First-principles data

At the PET-MAD-S 1.6 (machine-learned potential) level, SnSi$_2$Ge$_3$ (Cc, no. 9) shows a frequency of the lowest Γ-point optical mode (negative values denote imaginary frequencies) of 60.80 cm^-1.
At the PET-OMat-S+D3(BJ) (machine-learned potential) level, Mg$_3$Zn$_3$STe$_5$ (P3m1, no. 156) shows a frequency of the lowest Γ-point optical mode (negative values denote imaginary frequencies) of 20.51 cm^-1.
At the MACE-MPA-0 (machine-learned potential) level, MgZn$_3$S$_3$Te (P3m1, no. 156) (+3% uniaxial deformation along [11-20], cell otherwise fixed) shows a frequency of the lowest Γ-point optical mode (negative values denote imaginary frequencies) of 40.66 cm^-1.
At the SevenNet-0+D3(BJ) (machine-learned potential) level, Si$_2$As$_2$O (Cmc2$_1$, no. 36) (remark: doubtful: it relaxed to a cell whose proportions differ from the given one's by over 8%) shows a frequency of the lowest Γ-point optical mode (negative values denote imaginary frequencies) of 53.08 cm^-1.
According to PBE+D3(BJ), fluorite-type HgF$_2$ has a frequency of the lowest Γ-point optical mode (negative values denote imaginary frequencies) of 177.2 cm^-1.
According to PET-MAD-S 1.6 (machine-learned potential), NaPbSi (P6$_3$/mmc, no. 194) has a frequency of the lowest Γ-point optical mode (negative values denote imaginary frequencies) of -124.5 cm^-1.
According to Stillinger-Weber (force field), a sheet of WMoS4 (on the lattice of WMoSe4) has a frequency of the lowest Γ-point optical mode (negative values denote imaginary frequencies) of 134.4 cm^-1.
According to PET-OMat-S (machine-learned potential), SiGe (P3m1, no. 156) has a frequency of the lowest Γ-point optical mode (negative values denote imaginary frequencies) of 58.03 cm^-1.
According to PET-OMat-S (machine-learned potential), K$_5$Sr$_2$Bi$_3$ (I4/mmm, no. 139) has a frequency of the lowest Γ-point optical mode (negative values denote imaginary frequencies) of 26.67 cm^-1.
At the PBE level, Cd2SSe (P3m1) (+0.75% uniaxial strain along [0001]) shows a frequency of the lowest Γ-point optical mode (negative values denote imaginary frequencies) of 36.87 cm^-1.
At the PET-MAD-S 1.6 (machine-learned potential) level, Ge$_3$SSe$_2$ (P-3m1, no. 164) shows a frequency of the lowest Γ-point optical mode (negative values denote imaginary frequencies) of -121.3 cm^-1.
According to SevenNet-l3i5 (machine-learned potential), NaLaZr$_2$O$_6$ (I-42m, no. 121) has a frequency of the lowest Γ-point optical mode (negative values denote imaginary frequencies) of -126.9 cm^-1.